Computed values

We ran r²SCAN on Cu14Ni15TiH16(001) surface (#1) (remark: on the TiNi4H5 side of (001), next to Ni and Ti) and found that its r2SCAN energy of H2 fragments coadsorbed on neighboring sites is -0.02 eV. When the (113) surface of TiGeSi (Fdd2) is calculated with r²SCAN (remark: on the second side of (113), next to Si and Ti), the r2SCAN energy of H2 fragments coadsorbed on neighboring sites is -0.31 eV. When the (01-14) surface of La6SiTe5 (P-3m1) is calculated with r²SCAN (remark: on (01−14), next to La and Si), the r2SCAN energy of H2 fragments coadsorbed on neighboring sites is -0.55 eV. We ran r²SCAN on the (001) surface of TiTaBi (P4/nmm) (remark: on (001), next to Ta and Ti) and found that its r2SCAN energy of H2 fragments coadsorbed on neighboring sites is 0.10 eV. When the (110) surface of LiMgNiSb (F-43m) is calculated with r²SCAN (remark: on (110), next to Mg and Ni), the r2SCAN energy of H2 fragments coadsorbed on neighboring sites is -0.46 eV. We ran r²SCAN on TaSr2Na3O6(131) surface (#12) (remark: on (131), nearest to O and Sr) and found that its r2SCAN energy of H2 fragments coadsorbed on neighboring sites is -0.56 eV. We ran r²SCAN on Cu8NiP3(0001) surface (#173) (remark: on the first side of (0001), next to Cu and Ni) and found that its r2SCAN energy of H2 fragments coadsorbed on neighboring sites is 0.32 eV. When TiPdCl6(112) surface (#98) is calculated with r²SCAN (remark: on (112), next to Cl and Pd), the r2SCAN energy of H2 fragments coadsorbed on neighboring sites is -0.07 eV.